First-principles data

compound & symmetry & case & theory & remark & result \\
\hline
divanadium nitride & #162 & V_N–F complex, most stable of the nonequivalent N vacancy sites, F neighboring 6 V & r2SCAN+rVV10 on rescaled r2SCAN geometries & not checked against measurements & E_b of interstitial F to the vacancy (no ZPE, E_b > 0 for attraction) 1.01 eV; E_b(F–vacancy) for interstitial F (positive = bound, incl. r²SCAN ZPE) 1.01 eV \\
vanadium disilicide & #180 & V_Si–F complex, F with 2 V and 4 Si neighbors & r2SCAN+rVV10 on rescaled r2SCAN geometries & not checked against measurements & E_b of interstitial F to the vacancy (no ZPE, E_b > 0 for attraction) 3.16 eV; E_b(F–vacancy) for interstitial F (positive = bound, incl. r²SCAN ZPE) 3.18 eV \\
zirconium boride & #191 & V_Zr–F complex, F adjacent to 1 B & RPBE on rescaled r2SCAN geometries & not checked against measurements & E_b of interstitial F to the vacancy (no ZPE, E_b > 0 for attraction) 3.17 eV; E_b(F–vacancy) for interstitial F (positive = bound, incl. r²SCAN ZPE) 3.20 eV \\
molybdenum hemicarbide & #60 & V_Mo–F complex, F with 3 Mo and 1 C neighbors & DFT-r2SCAN & not checked against measurements & E_b of interstitial F to the vacancy (no ZPE, E_b > 0 for attraction) 2.31 eV; interstitial F–vacancy binding energy including zero-point energy (positive = attractive) 2.31 eV \\